When the reaction Mo(CO)6 → Mo(CO)5* + CO* at a full inhibitor layer of 3-hexyne (bound by hexyne → C6H9* + ½ H2; 3.3 per nm²) on clean (110) facet of Mo (at a gas pressure of 10 Pa, in a 1.54 nm² simulation cell) is calculated with transition-state theory on r2SCAN+rVV10 (remark: not checked against measurements; an unconfirmed saddle; with estimated vibrations), the log10 of the site-normalised net rate (s⁻¹) at 150 °C, parallel reactions not considered is -17.5, the log10 of the site-normalised net rate (s⁻¹) at 250 °C, parallel reactions not considered is -14.9 and the log10 of the site-normalised net rate (s⁻¹) at 350 °C, parallel reactions not considered is -13.0.

When the reaction Ru(tmm)(CO)3 → Ru(tmm)(CO)2* + CO (Ru(tmm)(CO)3 = tricarbonyl(trimethylenemethane)ruthenium) at a full inhibitor layer of (dimethylamino)dimethyl(octyl)silane (bound by SiMe2(nOct)(NMe2) + H* → SiC10H23* + C2H7N; 2.8 per nm²), less one molecule per cell, on amorphous SiO2 with 4.1 OH per nm² (1.45 nm² cell) is calculated with r2SCAN+rVV10 (remark: an unconfirmed saddle; one patch of a glass that a learned potential made; the reference layer relaxed to a lower form; the slab has a lower form), the reacting Ru-O distance at the transition state is 2.76 angstrom and the reacting Ru-C distance at the transition state is 2.81 angstrom.

We ran RPBE//r2SCAN+rVV10 on the reaction Ru(chd)(CO)3 → C9H7O3Ru* + H* (by C-H scission; Ru(chd)(CO)3 = tricarbonyl(1,3-cyclohexadiene)ruthenium) on disordered RuO₂ layer on Ru(0001), with 3.8 OH per nm² (a model of ruthenium's native oxide) (supercell area of 1.57 nm²) (remark: not checked against measurements; its electronic state is in doubt; one patch of a glass that a learned potential made) and found that its ΔE_rxn (separated reactants → adsorbed products) is 0.31 eV.

When the reaction C2H2N3* + H2O → triazole + OH* at a full inhibitor layer of 1,2,4-triazole (bound by triazole → C2H2N3* + ½ H2; 5.4 per nm²) on clean (111) facet of Cu (supercell area of 1.48 nm²) is calculated with r2SCAN+rVV10 (remark: this method missed its lab check on layers' densities and losses), the ΔE_rxn (separated reactants → separated products) is 0.63 eV.

When the reaction Ru(EtCp)2 → C14H17Ru* + H* (by C-H scission, and then H2O leaves to the gas; Ru(EtCp)2 = bis(ethylcyclopentadienyl)ruthenium) at a full inhibitor layer of (dimethylamino)trimethylsilane (bound by SiMe3(NMe2) + H* → SiC3H9* + C2H7N; 2.8 per nm²) on Co native oxide surface model: wurtzite CoO(0001), 5.7 OH/nm², all bridging (at a gas pressure of 10 Pa, in a 1.40 nm² simulation cell) is calculated with transition-state theory on r2SCAN+rVV10 (remark: not checked against measurements; from a constrained structure, not a true saddle; the highest top is that of the by-product's leaving; the true top may be higher; with estimated vibrations), the log10 of the site-normalised net rate (s⁻¹) at 150 °C, parallel reactions not considered is -29.1, the log10 of the site-normalised net rate (s⁻¹) at 250 °C, parallel reactions not considered is -23.7 and the log10 of the site-normalised net rate (s⁻¹) at 350 °C, parallel reactions not considered is -20.1.

When (cyclopentadienyl)tris(dimethylamido)hafnium adsorbed on a full inhibitor layer of octylphosphonic acid (bound by OctPO3H2 → PC8H18O3* + ½ H2; 5.4 per nm²) on bare W(110) (1.48 nm² cell) is calculated with transition-state theory on r2SCAN+rVV10 (remark: not checked against measurements; with estimated vibrations), the log10(k_des/s⁻¹) for molecular desorption at 150 °C is 12.8.

When (cyclopentadienyl)indium adsorbed on a full inhibitor layer of aniline (bound by aniline + OH* → C6H6N* + H2O; 4.5 per nm²) on amorphous Al2O3 with 7.2 OH per nm² (1.11 nm² cell) is calculated with transition-state theory on ωB97M-V//r2SCAN+rVV10 (remark: not checked against measurements; one patch of a glass that a learned potential made; the slab has a lower form; with estimated vibrations), the log10(k_des/s⁻¹) for molecular desorption at 150 °C is 12.6.

We ran optB88-vdW//r2SCAN+rVV10 on MoCl5 adsorbed on a full inhibitor layer of 2,2,6,6-tetramethyl-3,5-heptanedione (enol) (bound by Hthd → C11H19O2* + ½ H2; 1.7 per nm²), less one molecule per cell, on TiN(100) (clean surface) (supercell area of 1.78 nm²) (remark: not checked against measurements; its electronic state is in doubt) and found that its molecular adsorption energy (negative if bound) is -6.12 eV.

When tetrakis(dimethylamido)hafnium adsorbed on a full inhibitor layer of 1-hexyne (bound by BuCCH + OH* → C6H9* + H2O; 5.0 per nm²), less one molecule per cell, on a-HfO₂ (6.7 OH/nm²) (at a gas pressure of 10 Pa, in a 1.19 nm² simulation cell) is calculated with transition-state theory on ωB97M-V//r2SCAN+rVV10 (remark: not checked against measurements; one patch of a glass that a learned potential made; with estimated vibrations), the log10 θ_eq of the intact molecule at 250 °C, neglecting reactions is -6.4.

We ran transition-state theory on r2SCAN+rVV10 on tris(tert-butoxy)(hydroxy)silane adsorbed on a full inhibitor layer of (dimethylamino)trimethylsilane (bound by SiMe3(NMe2) → SiC5H14N* + ½ H2; 1.9 per nm²), less one molecule per cell, on bare Ru(0001) (1.57 nm² cell) (remark: not checked against measurements; with estimated vibrations) and found that its E_a(molecular desorption, 250 °C) in the Arrhenius rate law is 1.05 eV, its lg(A/s⁻¹) for desorption of the undissociated molecule, T = 250 °C is 19.7, its log10(k_des/s⁻¹) for molecular desorption at 150 °C is 7.2, its log10(k_des/s⁻¹) for molecular desorption at 250 °C is 9.6 and its log10(k_des/s⁻¹) for molecular desorption at 350 °C is 11.2.

When the reaction Mo(C6H6)(C6H6·H)* + H2 → Mo(C6H6·H)(H2)* + C6H6 (with the co-reactant's H-H bond parted) on β-Si3N4(0001) with 6.0 OH and 6.0 NH per nm², carrying the product of O-H* + Mo(C6H6)2 → O-Mo(C6H6)(C6H6·H)* (supercell area of 1.50 nm²) is calculated with optB88-vdW//r2SCAN+rVV10 (remark: not checked against measurements; the slab has a lower form), the ΔE_rxn (separated reactants → adsorbed products) is -0.10 eV, the ΔE_rxn (separated reactants → separated products) is 0.35 eV and the ΔE_des (gaseous product) is 0.45 eV.

We ran transition-state theory on optB88-vdW//r2SCAN+rVV10 on the reaction Ru(CO)3(tmm·H)* + H2 → Ru(CO)2(tmm·H)(H2)* + CO on amorphous MoO3 with 4.1 OH per nm² (a model of molybdenum's native oxide), carrying the product of O-H* + Ru(tmm)(CO)3 → O-Ru(CO)3(tmm·H)* (1.46 nm² cell, gas at 10 Pa) (remark: not checked against measurements; one patch of a glass that a learned potential made; the ligand could probably leave far faster unaided; with estimated vibrations) and found that its log10 of the site-normalised net rate (s⁻¹) at 150 °C, parallel reactions not considered is -9.9, its log10 of the site-normalised net rate (s⁻¹) at 250 °C, parallel reactions not considered is -6.9, its log10 of the site-normalised net rate (s⁻¹) at 350 °C, parallel reactions not considered is -4.8 and its log10 of the site-normalised net rate (s⁻¹) at 450 °C, parallel reactions not considered is -3.3.

We ran r2SCAN+rVV10 on (cyclopentadienyl)tris(dimethylamido)hafnium adsorbed on clean c-TaN(100), distorted (supercell area of 1.54 nm²) (remark: a structure isn't fully relaxed; includes a rearrangement of the surface; the ideal slab's distortion is peculiar to this cell) and found that its adsorption-induced change in cell dipole moment, positive with the positive end outward is 0.31 e Å, its work function change upon adsorption is -0.45 eV, its vibrational zero-point term in the adsorption energy is 0.14 eV and its harmonic adsorption entropy at 250 °C and 1 bar is -301 J/(mol K).

We ran optB88-vdW//r2SCAN+rVV10 on H2 adsorbed on Si(100)-(2×1), with one H on each dimer atom, carrying the product of Si-H* + MoO2Cl2 → Si-MoO2Cl* + HCl (with one of its O inserted into a bond of the surface) (supercell area of 1.18 nm²) (remark: not checked against measurements; a structure isn't fully relaxed; the precursor's own reaction is doubtful) and found that its molecular adsorption energy (negative if bound) is -0.16 eV.

When the reaction Ru(cymene)(chd) → C16H21Ru* + H* (by C-H scission; Ru(cymene)(chd) = (1,3-cyclohexadiene)(p-cymene)ruthenium) on clean (111) facet of Pt (at a gas pressure of 10 Pa, in a 1.07 nm² simulation cell) is calculated with transition-state theory on r2SCAN+rVV10 (remark: this method missed its lab check on sticking probabilities; a higher saddle may lie on the way; crowded by its periodic images; its electronic state is in doubt; the adsorbed molecule has a nearly broken bond), the Arrhenius activation energy of the reaction from the adsorbed state at 250 °C is 0.91 eV, the log10(ν / s⁻¹) of the reaction out of the adsorbed state at 250 °C is 12.6 and the log10 k_fwd (k_fwd in s⁻¹, adsorbed reactant) at 250 °C is 3.9.